Simulation summary

r2SCAN+rVV10 gives the (100) surface of Cu(OH)F in P21/c, #14 (H termination above F) a magnetic moment within the atomic spheres of the uppermost Cu atoms of 0.72 Bohr magnetons.
DFT (r2SCAN) gives the (100) surface of CaNiGa6 in P4/mmm, #123 (CaNiGa2 termination above 4 Ga) an E_vac − EF of 3.8 eV.
DFT (r2SCAN) gives the (0001) surface of BiHfSbO6 in P-31c (ending in half a plane of Bi over 3 O) a directionally averaged tensile surface stress of -0.6 N/m.
r2SCAN with HSE06 band edges predicts that the V_Ag defect in rocksalt AgCl in Fm-3m, #225 (at the chemical potential limit most favorable to the defect) (remark: further charges may be stable; The perfect crystal gains by a distortion that a defect or a carrier set off in another calculation, so it is probably unstable at 0 K, and these numbers are for the undistorted form) has a ΔHf (EF = E_VBM + Eg/2) of 0.19 eV.
DFT (r2SCAN) gives the (100) surface of Cu2ZrIn in Fm-3m (ending in half a plane of Cu over ZrIn) a shift of the outer Cu atoms toward the vacuum, relative to the slab midplane of -0.22 Å.
hybrid DFT (HSE06) predicts that the V_S defect in stannite-type CuZn2GaS4 has a (0/2+) CTL above the VBM of 0.77 eV, a (0/2+) CTL below the CBM of 1.86 eV, a (-/0) CTL above the VBM of 2.26 eV, a (-/0) CTL below the CBM of 0.37 eV, a (2-/-) CTL above the VBM of 2.48 eV and a (2-/-) CTL below the CBM of 0.15 eV.
r2SCAN with HSE06 band edges gives interstitial H in RhSbSe in P213 (in the growth that favours it most) a ΔHf (EF = E_VBM + Eg/2) of 1.29 eV.
r2SCAN with HSE06 band edges predicts that the V_Zn defect in ordered ZnSe0.2S0.8 in I-4m2, #119 (4e site, x = 0, y = 0, z = 0.2, in the growth limit that most favours the defect) (remark: further charges may be stable) has a ΔHf (EF = E_VBM + Eg/2) of 1.13 eV.
hybrid DFT (HSE06) gives interstitial Ag in Ag6SiO4(SeO4) in I41/amd a (0/+) CTL above the VBM of 0.65 eV and a (0/+) CTL below the CBM of 0.16 eV.
DFT (r2SCAN) predicts that the (110) surface of AgHg2BS4 in Pmn21 (ending in Ag over S, from the bulk band edges) has an E_vac − E_CBM of 4.6 eV.
r2SCAN with HSE06 band edges predicts that S vacancy in Dy2ZnS4 in Pnma (site 8d at 0.17 0.52 0.25, in the growth that favours it most) (remark: further charges may be stable) has a ΔHf (EF = E_VBM + Eg/2) of 1.50 eV.
r2SCAN with HSE06 band edges predicts that the Fe_Zn defect in ordered Cd0.5Zn0.5O in Pna21, #33 (remark: further charges may be stable; Its formation energy is below zero at every Fermi level, so either the crystal takes up this defect in bulk, or a competing phase that would limit it isn't listed) has a N_unpaired (q = +1) of 5.
hybrid DFT (HSE06) predicts that the (101) surface of ordered CuIn0.5Al0.5Te2 in I-4, #82 (Te termination above Al, from the bulk band edges) has an ionisation energy of 5.3 eV.
DFT (r2SCAN) gives the (100) surface of CaMg4Sn2 in P42/mnm, #136 (a half-occupied layer of Ca termination above Mg) an E_vac − EF of 3.4 eV.
DFT (r2SCAN) predicts that the (100) surface of Sr2CuTeO6 in I4/m (ending in 2 O over Sr2CuTeO2, from the bulk band edges) has an E_vac − E_CBM of 4.7 eV.
hybrid DFT (HSE06) gives the Si_Ga defect in Zn2GaO2N in Cmc21, #36 a (0/+) CTL above the VBM of 2.61 eV and a (0/+) CTL below the CBM of 0.03 eV.